{"compound": "PtSe", "space_group": "Fm3̄m", "method": "GFN1-xTB (tight binding)", "density of states within about 0.2 eV of the Fermi level [states/eV per atom]": 0.597, "mean Fermi velocity [10⁵ m/s]": 9.399, "energy relative to the P42/m structure [meV/atom]": 230.5}
{"compound": "Ca2MnOsO6", "space_group": "I4/m", "method": "r2SCAN", "magnetic moment [μB per atom]": 0.2}